{"compound": "TaCo", "space_group": "Pm-3m", "method": "HSEsol", "remark": "not the ground state", "computed band gap [eV]": 0.0}
{"compound": "Zn5CdCaSe7", "space_group": "No. 160", "method": "r2SCAN", "computed band gap [eV]": 1.7}
{"compound": "CuAu", "space_group": "No. 221", "method": "optB88-vdW", "computed band gap [eV]": 0.0}
{"compound": "TiIrMgAl", "space_group": "F-43m", "method": "GW (G0W0 from r²SCAN)", "computed band gap [eV]": 1.4}
{"compound": "ordered NbSi0.75Ge0.25S", "space_group": "No. 121", "system": "on the lattice of Nb4Si3GeSe4", "method": "HSE06+D3(BJ)", "computed band gap [eV]": 0.0}
{"compound": "Sc2CF2", "space_group": "P-3m1", "method": "r²SCAN+D3(BJ)", "computed band gap [eV]": 1.3}
{"compound": "SnNa2TeO6", "space_group": "No. 146", "system": "+1% uniaxial strain along [0001]", "method": "HSE06", "computed band gap [eV]": 4.4}
{"compound": "HfReS2Te2", "space_group": "P3m1", "method": "rVV10", "computed band gap [eV]": 0.0}
{"compound": "SrGeNb2O8", "space_group": "No. 12", "method": "mBJ", "computed band gap [eV]": 4.9}
{"compound": "ordered BaSe0.75Te0.25", "space_group": "No. 139", "system": "-0.5% uniaxial strain along [110]", "method": "HSE06", "computed band gap [eV]": 2.6}
{"compound": "Ga3ZnHf2", "space_group": "No. 166", "method": "r2SCAN", "computed band gap [eV]": 0.0}
{"compound": "Pt3Cd", "space_group": "P4/mmm", "system": "on the lattice of Pt3Au", "method": "HSE06", "computed band gap [eV]": 0.0}